Calculated properties

Compound & Symmetry & System & Functional & Remark & Result \\
\hline
Ti(CH3)Cl3 adsorbed on Al-terminated γ-TiAl(110) precovered with 6.6 C2H5 per nm² & - & 1.37 nm² cell & rev-vdW-DF2 & the surface itself rearranges; an adsorbed state may be short-lived; may include a further rebuilding of the surface & net Bader charge on the adsorbate -0.09 e; work function change on adsorption 0.40 eV; highest harmonic wavenumber of the adsorbate 3012 cm-1 \\
adsorbate-free β-Si3N4(0001) & - & C atom (bonded to H and 2 C, and to Si of the surface) of intact adsorbed Pt(MeCp)Me3, coverage 0.67 per nm² & r2SCAN ΔSCF on r2SCAN+rVV10 geometries & not checked against measurements; the surface is metastable, as it has a lower form; partly dissociated, with a bond stretched by over 18%; at best metastable, as a reacted form is lower & core-level C 1s binding-energy shift (relative to C bonded to H, 2 C and Pt in gaseous Pt(MeCp)Me3, 1.41, 1.43 and 2.33 Å from its heavy neighbours) -0.44 eV; initial-state part of the C 1s shift (relative to C bonded to H, 2 C and Pt in gaseous Pt(MeCp)Me3, 1.41, 1.43 and 2.33 Å from its heavy neighbours) 0.37 eV; final-state (screening) part of the C 1s shift (relative to C bonded to H, 2 C and Pt in gaseous Pt(MeCp)Me3, 1.41, 1.43 and 2.33 Å from its heavy neighbours) -0.81 eV \\
AlCu3 & Pmmn & isolated 1.26 nm thick (100) slab, with the a axis shorter than b, 6 atomic layers, 300 K, current along [001] & RPBE on rescaled r2SCAN geometries & not checked against measurements & ballistic conductance per width 13.8 G₀/nm; ballistic conductance per cross-sectional area 0.834 ×10¹⁵ S/m²; ratio to the bulk's ballistic conductance per area 0.891; ratio to the bulk's conductivity (at the same constant relaxation time) 0.774 \\
Co & P63/mmc & step along [0001] on the (10-10) surface, unreconstructed, terrace ending in a close pair of planes, one layer high, from the vicinal (4-1-30) surface with terraces 8.6 Å wide, lowest-energy edge termination in PBEsol, whose least coordinated atom is Co with 7 neighbours & PBEsol & the same calculation in r2SCAN+rVV10 missed its lab check & step formation energy per period 640 meV; step formation energy per length 161.6 meV/Å \\
reaction Ta(HN(CH3)2)(N(CH3)2)4(NH)* → Ta(N(CH3)2)4(NH)* + HN(CH3)2* on N-terminated ε-TaN(10-11) & - & - & harmonic transition-state theory on optB88-vdW//rev-vdW-DF2 & the same calculation in rev-vdW-DF2 missed its lab check on barriers & log10 of the forward rate constant in s⁻¹ (200 °C) 12.4; log10 of the forward rate constant in s⁻¹ (300 °C) 12.6; log10 of the forward rate constant in s⁻¹ (400 °C) 12.8; log10 of the backward rate constant in s⁻¹ (300 °C, per site at unit coverages) -15.1 \\
Si_Ta in a-TaB2 & - & mean over sites & RPBE on r2SCAN geometries & not checked against measurements; a learned potential made the glass; sites were chosen for an easy hop of the host's atom & binding energy to a neighbouring Ta vacancy (positive if they attract) 0.18 eV; barrier to hop into a neighbouring Ta vacancy 0.53 eV \\
aqueous oxidation of the Ge-Ge bond of Ge(OGeH3)3-GeH3 (a cluster model of germanium under its native oxide) by peracetic acid & - & 3 further explicit waters, etchant at 1 mol/L, multistep oxidation & ωB97M-V/C-PCM//B3LYP-D4 & this method missed its lab check; B3LYP-D4 and ωB97M-V disagree, so the saddle may be misplaced; ωB97M-V's barriers for Ge and SiGe are far above those from measured etch rates & Gibbs energy barrier at 25 °C (largest rise from the reactants or any minimum reached first) 119.4 kJ/mol; log10 of the Eyring rate per bond in s⁻¹ (25 °C, 1 mol/L of etchant) -8.1 \\
reaction Co(Me-amd)2* → Co(CH3NC(CH3)NCH2)(Me-amd)* + H* on Co/Si-terminated CoSi(100) precovered with 2.6 Me-amd per nm² & - & 1.56 nm² cell, Me-amd: N,N'-dimethylacetamidinate & rev-vdW-DF2 & the surface itself rearranges; the layer rearranges into a higher form than its reference, and a lower one may exist & C-H distance in the transition state (breaking bond) 1.59 Å; magnitude of the transition state's imaginary frequency (rigid slab) 810 cm-1; net Bader charge on the adsorbate in the transition state -1.36 e; zero-point correction to the forward barrier -0.25 eV \\
amorphous oxide of In and Ga in the atomic ratio 1:5 & - & O atom (neighbours Ga at 1.85 Å (which has 4 O), Ga at 1.99 Å (5 O), In at 2.25 Å (6 O)), defect-free, quenched sample 4, 1 eV broadening, energy scale calibrated to ZnO's measured peak & r2SCAN with half a core hole & not checked against measurements; a learned potential made the glass & peak cross-section of the O K-edge absorption (1st of 4 peaks) 0.91 Mb; peak cross-section of the O K-edge absorption (2nd of 4 peaks) 0.88 Mb; peak cross-section of the O K-edge absorption (3rd of 4 peaks) 0.98 Mb; peak cross-section of the O K-edge absorption (4th of 4 peaks) 0.44 Mb \\
gaseous VF5 & - & name: vanadium pentafluoride & CCSD(T)//ωB97X-D3(BJ) & not checked against measurements; a large triples correction & vertical electron affinity 3.66 eV; adiabatic electron affinity 4.23 eV; anion vertical detachment energy 4.66 eV \\
TaC & Fm-3m & He bound to the Ta vacancy, He next to 6 C, including the vacancy's formation, He taken from He gas, removed Ta referred to the pure element & PBEsol on rescaled r2SCAN geometries & not checked against measurements & solution energy (without zero-point energy) 5.01 eV; solution energy (with zero-point energy from r2SCAN) 5.11 eV \\
In-Ga-Zn oxide (amorphous, 2:1:3 metal atomic ratio) & - & O atom (bonded to 1 In and 3 Zn at 1.90 to 2.19 Å), defect-free, quenched sample 5 & HSE06 on r2SCAN geometries & such values missed their lab check; a learned potential made the glass & quadrupole coupling C_Q of ¹⁷O 3.93 MHz \\
Si on C's site near the interface of nitrided SiO2 on the polar faces of 4H-SiC & - & 6.4 Å into the 4H-SiC from interface 1, the Si face, (0001), of 4H-SiC against nitrided SiO2, at a site bonded to 4 Si & HSE06 & one site in one model & net spin moment (charge state 0) 0.00 μB; length of the Si atom's shortest bond, to Si (charge state 0) 2.142 Å; intrinsic atomic orbital (IAO) charge of the Si atom (charge state 0) -0.26 e \\
amorphous oxide of In and Zn in the atomic ratio 5:1 & - & In atom (bonded to 4 O at 2.03 to 2.11 Å), defect-free, quenched sample 6 & r²SCAN & such values missed their lab check, which had only other elements; a learned potential made the glass & quadrupole coupling C_Q of ¹¹⁵In 205 MHz; field-gradient asymmetry η 0.25 \\
Al2Cu & I4/mcm & gallium atoms randomly occupying aluminum lattice sites, 6.2 per 100 lattice sites, or 9% of the Al sites & PBEsol & - & density 4.78 g/cm³; volume change from the perfect crystal with as many sites (uncertain by 0.5 points or more) 0.3 % \\
Pd(111) (clean surface) & - & Cl atom (bonded to 3 Pd of the surface) of the adsorbed product of the step WCl5 → WCl4* + Cl*, coverage 0.95 per nm² & r2SCAN+rVV10 & the product may have lower forms & bond length Cl-Pd (to the surface) 2.44 Å; height above the adsorbate-free surface's top heavy atom 1.8 Å \\